DFT results

- CdHg₆SeTeS₅ (Cm, #8): DFT (r2SCAN) VRH shear modulus G 14.16 GPa, Young's modulus (Voigt–Reuss–Hill average) 39.04 GPa, mixing enthalpy with respect to Imm2 CdHg₆SeTe₆ and Imm2 CdHg₆SeS₆ 6.928 meV per atom, Poisson's ratio (Voigt–Reuss–Hill average) 0.378, longitudinal wave velocity of the polycrystalline aggregate 3.162 km s⁻¹, transverse wave speed cT in a polycrystalline solid 1.400 km s⁻¹
- BaRuP (barium ruthenium phosphide) (P4/nmm, #129): hybrid DFT (HSE06) average DOS within approximately ±0.2 eV of the Fermi level 0.448 states/eV per atom
- intermetallic LaScPt₂Zn (I4̄m2, #119), (1 0 0) surface, t_film = 6.1 Å: DFT (r2SCAN) electron work function 3.5 eV
- AgCu4Sn (F-43m): DFT (r2SCAN) a-axis lattice constant 6.984 Å